First-principles data

[LAK on r2SCAN geometries] amorphous Ga-Zn oxide (Ga:Zn = 5:1), Ga atom (bonded to 4 O; 2.90 Å from the defect) at an O vacancy (charge 0; the missing O was bonded to 3 Ga; nearest metals Ga at 1.5 Å, Ga at 1.5 Å, Ga at 2.4 Å, Ga at 2.9 Å and Ga at 3.3 Å) (remark: such values missed their lab check; a learned potential made the glass): ⁷¹Ga quadrupole coupling constant (C_Q) = 28.3 MHz
[HSE06 on r2SCAN geometries] non-crystalline In-Ga oxide of metal composition In:Ga = 1:5, Ga atom (bonded to 5 O; to 4 O without the defect; 3.76 Å from the defect) at an O vacancy (charge 0; the missing O was bonded to 3 Ga; nearest metals Ga at 1.4 Å, Ga at 1.7 Å, Ga at 2.1 Å, Ga at 3.1 Å and Ga at 3.6 Å) (remark: such values missed their lab check; a learned potential made the glass): ⁷¹Ga quadrupole coupling constant (C_Q) = -16.6 MHz
[r2SCAN meta-GGA] non-crystalline In-Ga oxide of metal composition In:Ga = 1:2, Ga atom (bonded to 4 O; 3.84 Å from the defect) at an O vacancy holding one H (charge +1; as H on metal; the missing O was bonded to 3 Ga; nearest metals Ga at 1.6 Å, Ga at 2.8 Å, Ga at 2.9 Å, In at 3.1 Å and Ga at 3.5 Å) (remark: such values missed their lab check; a learned potential made the glass): ⁷¹Ga quadrupole coupling constant (C_Q) = 21.9 MHz, asymmetry parameter η of the electric field gradient tensor = 0.74
[r2SCAN meta-GGA] Ga2O3 in the amorphous state, Ga atom (bonded to 4 O at 1.84 to 1.86 Å) (the lower in coupling of 2 such), defect-free, melt-quenched sample 8 (remark: such values missed their lab check; a learned potential made the glass): ⁷¹Ga quadrupole coupling constant (C_Q) = -21.7 MHz, asymmetry parameter η of the electric field gradient tensor = 0.78
[HSE06 on r2SCAN geometries] amorphous indium gallium zinc oxide with an atomic ratio of In:Ga:Zn = 1:4:1, Ga atom (bonded to 4 O; 3.48 Å from the defect) at an O vacancy holding one H (charge +1; as H on metal; the missing O was bonded to 3 Ga; nearest metals Ga at 1.7 Å, Ga at 1.9 Å, Ga at 2.4 Å, Ga at 3.6 Å and Ga at 3.8 Å) (remark: such values missed their lab check; a learned potential made the glass): ⁷¹Ga quadrupole coupling constant (C_Q) = -17.2 MHz
[r2SCAN meta-GGA] amorphous In-Ga-Zn oxide (In:Ga:Zn = 2:3:1), Ga atom (bonded to 4 O at 1.81 to 1.86 Å), defect-free, quenched sample 3 (remark: such values missed their lab check; a learned potential made the glass): ⁷¹Ga quadrupole coupling constant (C_Q) = 23.1 MHz, asymmetry parameter η of the electric field gradient tensor = 0.36